Computed values

crystal & symmetry & system & theory & result \\
\hline
Ta-Cr-Ga compound TaCr$_{2}$Ga & P4/mmm, No. 123 & - & r²SCAN & formation enthalpy 0.01 eV per atom \\
LaTaO4 & Pbca & -1.2% biaxial strain in the (001) plane & GGA-PBEsol & directional harmonic mean hole mass ⟨1/m$_{h}$*⟩⁻¹ 0.910 m0; elastic strain energy 4.304 meV atom⁻¹; average in-plane normal stress (+ tensile, − compressive) -4.158 GPa \\